DFT results

Formula & System & Theory & Remark & Equilibrium defect charge state for EF at the monoclinic HfO2 VBM [e] & Stable charge with the Fermi level at the CBM of monoclinic HfO2 [e] \\
\hline
H atom in an interstitial position near the boundary between monoclinic HfO2(001) and amorphous SiO2 & 0.5 Å into the amorphous SiO2 from interface 1, bonded to 1 O at charge +1, bonded to 2 Hf at charge -1 & DFT (r2SCAN) & one site in one model; shallow levels aren't counted; its depth differs with its charge & 1 & -1 \\